With HSE06 + SOC, we obtain for holes in Cd2Sn2SbP3 (C2) a Seebeck coefficient at 300 K (doping 1e+18 per cm³) of 415 μV/K, a Seebeck coefficient at 300 K (doping 1e+19 per cm³) of 239 μV/K, a Seebeck coefficient at 300 K (doping 1e+20 per cm³) of 110 μV/K and a Seebeck coefficient at 300 K (doping 1e+21 per cm³) of 44 μV/K.

With HSE06 + SOC, we obtain for p-type carriers in double perovskite dicesium sodium yttrium hexachloride a Seebeck coefficient at 300 K (doping 1e+18 per cm³) of 731 μV/K, a Seebeck coefficient at 300 K (doping 1e+19 per cm³) of 533 μV/K, a Seebeck coefficient at 300 K (doping 1e+20 per cm³) of 336 μV/K and a Seebeck coefficient at 300 K (doping 1e+21 per cm³) of 145 μV/K.